Calculated properties

ferric arsenate (FeAsO4) in Pc, No. 7 / r2SCAN+U / magnetic moment: 0.00 Bohr magnetons per atom
sodium bisulfide (NaSH) in R3m, No. 160 / DFT (r2SCAN) / magnetic moment: 0.00 Bohr magnetons per atom
BaB2C2 in P4/mbm, No. 127 / DFT (r2SCAN) / magnetic moment: 0.00 Bohr magnetons per atom
GaPtMn2 in I4/mmm, No. 139 / DFT (r2SCAN) / magnetic moment: 0.00 Bohr magnetons per atom
Ti2BiKO6 in Amm2, No. 38 / r2SCAN+rVV10 / magnetic moment: 0.00 Bohr magnetons per atom
Gd2BaO4 in Fd-3m, No. 227 / DFT (r2SCAN) / magnetic moment: 0.00 Bohr magnetons per atom
Ru2Th in P6_3/mmc, No. 194 / DFT-PBEsol / magnetic moment: 0.00 Bohr magnetons per atom
Ni3Mn2La in Amm2, No. 38 / DFT (r2SCAN) / magnetic moment: 1.37 Bohr magnetons per atom
HfNbP in Pnma / DFT (r2SCAN) / magnetic moment: 0.00 Bohr magnetons per atom
wurtz-kesterite SnCoLi2S4 / DFT-PBE / magnetic moment: 0.00 Bohr magnetons per atom
Ir2YP2 in I4/mmm, No. 139 / DFT-PBE / magnetic moment: 0.00 Bohr magnetons per atom
Ti2GeH in I4/mcm, No. 140 / DFT (r2SCAN) / magnetic moment: 0.00 Bohr magnetons per atom
CuY2RbSe4 in Cmcm, No. 63 / DFT (r2SCAN) / magnetic moment: 0.00 Bohr magnetons per atom
VClF2 in P4_2/mnm, No. 136 / DFT (r2SCAN) / magnetic moment: 0.50 Bohr magnetons per atom
MnVO3 in R-3 / r2SCAN+rVV10 / magnetic moment: 0.00 Bohr magnetons per atom
C4N3Cl7 in R3, No. 146 / r2SCAN+rVV10 / magnetic moment: 0.00 Bohr magnetons per atom